Computed values

UO2(SeO3) [P21/m] | r²SCAN shifted to the HSE06 gap + SOC | zero-frequency electronic refractive index 1.93 | high-frequency dielectric constant 3.72 | real refractive index (589 nm) 1.97 | Δn(λ → ∞) 0.058 | birefringence (λ = 589 nm) 0.066 | Abbe number 31
BaLaCuSe<sub>3</sub> [Pnma] | r²SCAN+rVV10 shifted to the HSE06 gap | zero-frequency electronic refractive index 2.54 | high-frequency dielectric constant 6.48 | real refractive index (589 nm) 2.77 | Δn(λ → ∞) 0.086 | birefringence (λ = 589 nm) 0.077 | photon energy hν at the 1 per micron onset of direct absorption 2.38 eV
C<sub>10</sub>H<sub>4</sub>O<sub>9</sub>Sr<sub>2</sub> [C2/c] | r²SCAN+rVV10 shifted to the HSE06 gap | zero-frequency electronic refractive index 1.80 | high-frequency dielectric constant 3.22 | real refractive index (589 nm) 1.84 | Δn(λ → ∞) 0.257 | birefringence (λ = 589 nm) 0.298 | Abbe number 24
Rb<sub>2</sub>RuO<sub>2</sub>F<sub>4</sub> [C2/m] | r²SCAN shifted to the HSE06 gap | zero-frequency electronic refractive index 1.81 | high-frequency dielectric constant 3.29 | real refractive index (589 nm) 1.87 | Δn(λ → ∞) 0.596 | birefringence (λ = 589 nm) 0.689 | Abbe number 18
Na₃Tb₂DyTe₆ [#12] | r²SCAN+rVV10 shifted to the HSE06 gap | zero-frequency electronic refractive index 2.62 | high-frequency dielectric constant 6.88 | real refractive index (589 nm) 2.96 | Δn(λ → ∞) 0.175 | birefringence (λ = 589 nm) 0.318 | photon energy hν at the 1 per micron onset of direct absorption 2.86 eV
Na₄Y₃US₈ [#166] | r²SCAN shifted to the HSE06 gap | zero-frequency electronic refractive index 2.39 | high-frequency dielectric constant 5.73 | real refractive index (589 nm) 1.99 | Δn(λ → ∞) 0.332 | birefringence (λ = 589 nm) 0.221 | photon energy hν at the 1 per micron onset of direct absorption 1.07 eV
Fr<sub>2</sub>KI<sub>3</sub> [P-3m1] | r²SCAN shifted to the HSE06 gap + SOC | zero-frequency electronic refractive index 1.73 | high-frequency dielectric constant 3.01 | real refractive index (589 nm) 1.77 | Δn(λ → ∞) 0.010 | birefringence (λ = 589 nm) 0.012 | Abbe number 25
KAuS [Cmcm] | r²SCAN+rVV10 shifted to the HSE06 gap | zero-frequency electronic refractive index 2.21 | high-frequency dielectric constant 4.88 | real refractive index (589 nm) 2.33 | Δn(λ → ∞) 0.400 | birefringence (λ = 589 nm) 0.473 | Abbe number 14
KPtPaTe<sub>3</sub> [Cmcm] | r²SCAN+rVV10 shifted to the HSE06 gap | zero-frequency electronic refractive index 3.27 | high-frequency dielectric constant 10.7 | real refractive index (589 nm) 3.06 | Δn(λ → ∞) 0.695 | birefringence (λ = 589 nm) 0.748 | photon energy hν at the 1 per micron onset of direct absorption 1.17 eV
Cd2At3Br [Pmm2] | r²SCAN shifted to the HSE06 gap + SOC | zero-frequency electronic refractive index 2.32 | high-frequency dielectric constant 5.38 | real refractive index (589 nm) 2.55 | Δn(λ → ∞) 0.133 | birefringence (λ = 589 nm) 0.272 | photon energy hν at the 1 per micron onset of direct absorption 1.40 eV
Tl2Ba3PuO9 [P-3m1] | r²SCAN shifted to the HSE06 gap | zero-frequency electronic refractive index 2.28 | high-frequency dielectric constant 5.21 | real refractive index (589 nm) 2.46 | Δn(λ → ∞) 0.010 | birefringence (λ = 589 nm) 0.058 | photon energy hν at the 1 per micron onset of direct absorption 2.24 eV
C16H32CoN6O14 [P-1] | r²SCAN+rVV10 shifted to the HSE06 gap | zero-frequency electronic refractive index 1.63 | high-frequency dielectric constant 2.66 | real refractive index (589 nm) 1.65 | Δn(λ → ∞) 0.223 | birefringence (λ = 589 nm) 0.244 | Abbe number 39
zircon-type ScVO4 [I41/amd] | r²SCAN shifted to the HSE06 gap | zero-frequency electronic refractive index 2.16 | high-frequency dielectric constant 4.65 | real refractive index (589 nm) 2.22 | Δn(λ → ∞) 0.165 | birefringence (λ = 589 nm) 0.181 | Abbe number 25
calcium orthogermanate [Fddd] | r²SCAN shifted to the HSE06 gap | zero-frequency electronic refractive index 1.74 | high-frequency dielectric constant 3.02 | real refractive index (589 nm) 1.76 | Δn(λ → ∞) 0.016 | birefringence (λ = 589 nm) 0.017 | Abbe number 49
K<sub>3</sub>BS<sub>3</sub>O<sub>12</sub> [Ibca] | r²SCAN shifted to the HSE06 gap | zero-frequency electronic refractive index 1.52 | high-frequency dielectric constant 2.30 | real refractive index (589 nm) 1.53 | Δn(λ → ∞) 0.012 | birefringence (λ = 589 nm) 0.013 | Abbe number 87
C<sub>11</sub>H<sub>16</sub>N<sub>4</sub>O<sub>2</sub>S [P-1] | r²SCAN+rVV10 shifted to the HSE06 gap | zero-frequency electronic refractive index 1.75 | high-frequency dielectric constant 3.06 | real refractive index (589 nm) 1.79 | Δn(λ → ∞) 0.308 | birefringence (λ = 589 nm) 0.354 | Abbe number 23
NaGeTaO<sub>5</sub> [C2/c] | r²SCAN shifted to the HSE06 gap | zero-frequency electronic refractive index 1.87 | high-frequency dielectric constant 3.49 | real refractive index (589 nm) 1.90 | Δn(λ → ∞) 0.091 | birefringence (λ = 589 nm) 0.103 | Abbe number 35
RbUO<sub>3</sub>I [P2<sub>1</sub>/m] | r²SCAN shifted to the HSE06 gap + SOC | zero-frequency electronic refractive index 2.02 | high-frequency dielectric constant 4.10 | real refractive index (589 nm) 2.28 | Δn(λ → ∞) 0.183 | birefringence (λ = 589 nm) 0.504 | photon energy hν at the 1 per micron onset of direct absorption 2.20 eV
Li2CaTa2O7 [Pnma] | r²SCAN shifted to the HSE06 gap | zero-frequency electronic refractive index 1.99 | high-frequency dielectric constant 3.98 | real refractive index (589 nm) 2.04 | Δn(λ → ∞) 0.046 | birefringence (λ = 589 nm) 0.046 | Abbe number 33
C<sub>16</sub>H<sub>18</sub> [P2<sub>1</sub>/c] | r²SCAN+rVV10 shifted to the HSE06 gap | zero-frequency electronic refractive index 1.75 | high-frequency dielectric constant 3.07 | real refractive index (589 nm) 1.79 | Δn(λ → ∞) 0.192 | birefringence (λ = 589 nm) 0.216 | Abbe number 27
CaMg6ZnO8 [P4/mmm] | r²SCAN shifted to the HSE06 gap | zero-frequency electronic refractive index 1.77 | high-frequency dielectric constant 3.13 | real refractive index (589 nm) 1.79 | Δn(λ → ∞) 0.016 | birefringence (λ = 589 nm) 0.018 | Abbe number 51
Rb<sub>3</sub>AcPu<sub>2</sub>O<sub>9</sub> [P-3m1] | r²SCAN shifted to the HSE06 gap | zero-frequency electronic refractive index 2.13 | high-frequency dielectric constant 4.52 | real refractive index (589 nm) 2.23 | Δn(λ → ∞) 0.033 | birefringence (λ = 589 nm) 0.052 | photon energy hν at the 1 per micron onset of direct absorption 2.58 eV
Rb<sub>5</sub>PaO<sub>5</sub> [C2/c] | r²SCAN shifted to the HSE06 gap | zero-frequency electronic refractive index 1.72 | high-frequency dielectric constant 2.97 | real refractive index (589 nm) 1.76 | Δn(λ → ∞) 0.045 | birefringence (λ = 589 nm) 0.050 | Abbe number 29
RbCdInP<sub>2</sub> [C2/m] | r²SCAN+rVV10 shifted to the HSE06 gap | zero-frequency electronic refractive index 2.83 | high-frequency dielectric constant 8.00 | real refractive index (589 nm) 3.19 | Δn(λ → ∞) 0.220 | birefringence (λ = 589 nm) 0.374 | photon energy hν at the 1 per micron onset of direct absorption 1.35 eV